Computed values

r2SCAN run on Y₂MgCdSn₂ (space group Immm), treated as non-magnetic finished: energy of formation = -0.65 eV per atom
r2SCAN+rVV10 run on CaY₂Te₃ (space group P3̄m1) finished: energy of formation = -1.68 eV per atom
PBEsol run on Sb₅Te₄ (space group C2/m) finished: energy of formation = -0.06 eV per atom
HSE06 run on ZnInPS (space group Pmn21) finished: energy of formation = -0.60 eV per atom
r2SCAN+rVV10 run on Pb₂GeCl₆ (space group P2₁2₁2₁) finished: energy of formation = -1.26 eV per atom
r2SCAN run on LaHoO₂Te (space group I4mm) finished: energy of formation = -3.28 eV per atom
r2SCAN run on ScIn(BO₃)₂ (space group R3̄) finished: energy of formation = -2.78 eV per atom
r2SCAN run on Nb₆PtCd (space group Pm3̄) finished: energy of formation = -0.16 eV per atom